* Sc2MnTeO8 (Cmmm, No. 65): DFT-PBEsol largest local spin magnetic moment μ_spin 2.509 Bohr magnetons
* (10-10)-oriented Cs2SrMnBr6 surface (P-3m1, No. 164), film 13.3 angstroms in thickness: HISS largest local spin magnetic moment μ_spin 4.705 Bohr magnetons
* (001)-oriented MnIr4 surface (I4/m, No. 87), film 3.8 angstroms in thickness: DFT (r2SCAN) (remark: not the ground state) largest local spin magnetic moment μ_spin 4.351 Bohr magnetons
* chalcopyrite AgGaSe2, Au dopant on a Ga site, sublattice concentration 1/8: DFT (LDA) largest local spin magnetic moment μ_spin 0.000 Bohr magnetons
* (11-20)-oriented BaIrSbO6 surface (P312, No. 149), film 8.0 angstroms in thickness: GAM largest local spin magnetic moment μ_spin 0.545 Bohr magnetons
* HfMoO4 (Cmmm), (100) surface, 13.4 Å film: HSE12 largest local spin magnetic moment μ_spin 1.262 Bohr magnetons
* TiMnO4 (P21/c): r²SCAN+rVV10 largest local spin magnetic moment μ_spin 2.545 Bohr magnetons
* InGaAsSb (Pmm2, No. 25), neutral In on the As site (site 3 of 3), cell size N_atoms = 24: DFT (LDA) largest local spin magnetic moment μ_spin 0.000 Bohr magnetons
* RbCoBiCl6 (P312), (11-20) surface, 6.7 Å film: DFT-PBEsol (remark: doubtful: the result may have an error that comes from the set-up or the analysis) largest local spin magnetic moment μ_spin 2.366 Bohr magnetons
* SrV3O8 (C2/m), (110) surface, 14.0 Å film: DFT (r2SCAN) largest local spin magnetic moment μ_spin 0.804 Bohr magnetons
* Cd2CuP2O8 (P-1), (001) surface, 13.0 Å film: DFT (LDA) largest local spin magnetic moment μ_spin 0.000 Bohr magnetons
* Cs2ReFBr5 (I4mm): DFT-PBEsol (remark: not the ground state) largest local spin magnetic moment μ_spin 1.510 Bohr magnetons
* Li2MnSnSe4 (I-4): r²SCAN+rVV10 largest local spin magnetic moment μ_spin 4.413 Bohr magnetons
* CaSc2MoO6 (R3): DFT-PBEsol largest local spin magnetic moment μ_spin 1.153 Bohr magnetons
* ScMnAsO (P4/nmm), Hf substituting for Sc, 1 in 8: HSE12s largest local spin magnetic moment μ_spin 4.103 Bohr magnetons
* (001)-oriented TlMnCl3 surface (Pnma, No. 62), film 21.7 angstroms in thickness: EV93 largest local spin magnetic moment μ_spin 4.504 Bohr magnetons